Calculated properties

TaPtCuZn (space group F-43m), iron on the platinum site (FePt), 1/8 substitution
functional: hybrid DFT (HSE06)
ΔE_sub: 3.4 eV

InGa7P8 (space group Amm2), As substituting for P (site 3 of 4), 1 in 16
functional: DFT-PBEsol
ΔE_sub: 0.2 eV